DFT results

| crystal | functional | remark | result |
|---|---|---|---|
| cubic Cr(111)/cubic Cs2PbCl6(111) stack | r2SCAN+rVV10 | - | shortest interatomic distance across the interface 2.41 Å; dipole potential step across the interface -1.11 eV |
| hexagonal Re(0001)/cubic Lu2Ti2O7(110) stack | r2SCAN+rVV10 | this method failed a lab check: work of separation | ideal work of separation (W_sep) 1.18 J/m^2 |
| Bi2Te3 monolayer supported on Ag(111) | r2SCAN+rVV10 | - | energy per unit area to separate the interface into unrelaxed slabs 0.798 J/m^2; interlayer spacing at the contact 2.63 Å; work function Φ of the contact 4.54 eV; shift of the vacuum level caused by the 2D overlayer -0.276 eV |
| tetragonal Zr2Ni(211)/cubic MgO(100) | r2SCAN+rVV10 with HSE06 band edges | this method failed a lab check: a barrier's change between two metals on one substrate | n-type SBH 2.36 eV; p-type SBH 4.33 eV |